r2SCAN predicts that MgCdZn4Se6 (Pmm2) (remark: without LO-TO splitting) has a highest phonon wavenumber at q = 0 (without LO–TO splitting) of 335 cm-1.
LAK predicts that LiCd2InTeSe3 (Cm) (remark: doubtful: it includes the strain energy of another functional's geometry) has a mixing enthalpy with respect to I-42m LiCd2InTe4 and I-42m LiCd2InSe4 of 9.128 meV atom⁻¹.
PBEsol predicts that YRhPb (P4/nmm) has a V/N of 22.5 Å3/atom.
GFN1-xTB (tight binding) gives Nb2S (P4/nmm) (uniaxial strain ∥ [110]: +3%) (remark: doubtful: it relaxed to a cell whose proportions differ from the given one's by over 8%) a lowest optical phonon frequency at Γ (imaginary shown as negative) of -35.99 cm-1.
PET-OMat-S (machine-learned potential) predicts that Ca3MoO6 (R-3) (remark: without LO-TO splitting) has a highest phonon wavenumber at q = 0 (without LO–TO splitting) of 724 cm-1.
HSE06+BSE predicts that CsAuZrF6 (C2) (on the lattice of CsInZrF6) has a binding energy of the lowest Q = 0 exciton of 3.391 eV.
PBEsol+SOC predicts that AlGa3N2As2 (P3m1) has a DOS near E_F (about ±0.2 eV) of 0.081 states/eV per atom.
RS-DDH gives BClBrI (P21/m) (under 3 GPa) a theoretical electronic band gap of 4.90 eV.